Calculated properties

| Formula | System | Method | Remark | Length of the new O-H bond in the product [Å] |
|---|---|---|---|---|
| amorphous SiO2 with 4.1 OH per nm² | etch step (*O)SiCl3 + HCl(g) → *OH + SiCl4(g) (HCl breaking the last Si-O back bond; once the site has reacted with 2 HCl), at the Si that starts bonded to O at 1.61, Cl at 2.01, Cl at 2.03 and Cl at 2.04 Å, whose 1.61 Å bond breaks, 1.45 nm² cell | r²SCAN+rVV10 | one patch of a glass that a learned potential made; one site of one small amorphous model; the surface is metastable, as it has a lower form | 0.98 |